Calculated properties

| Formula | Symmetry | System | Method | Result |
|---|---|---|---|---|
| trigonal FeNi2Si3 | P-3m1 | - | DFT-r2SCAN | largest atomic magnetic moment 1.27 Bohr magnetons; μ_0M_s 0.00 T; absolute DOS spin polarization at EF 0.00 %; E(lowest non-FM order) − E(FM) -69 meV per magnetic atom |
| orthorhombic MgZn2BeTe4 | Pmn2_1 | carriers: holes | HSE06 with spin-orbit coupling where it matters, at 300 K | HSE06 hole DOS mass 0.51 mₑ |
| monoclinic InNbMoO7 | P2_1/m | - | r2SCAN+rVV10 | volumetric mass density 5.44 g/cc; energy above the convex hull of competing phases 58 meV/atom; atomisation energy per atom 5.85 eV atom⁻¹ |
| rhombohedral Sc6As5Se | R3m | - | DFT-r2SCAN | calculated electronic band gap 0.00 eV |
| rhombohedral Sc3WRu4 (10-11) surface | R-3m | - | DFT-r2SCAN | specific surface energy 2.50 J/m^2 |
| triclinic Cs2SnGeS4 | P-1 | - | r2SCAN+rVV10 | total magnetic moment per atom 0.00 Bohr magnetons per atom |
| triclinic CsNbWO5F2 | P1 | - | r2SCAN+rVV10 | calculated electronic band gap 3.38 eV |
| tetragonal La2Au2In (2 1 1) surface | P4/mbm | - | r2SCAN+rVV10 | specific surface energy 1.08 J/m^2 |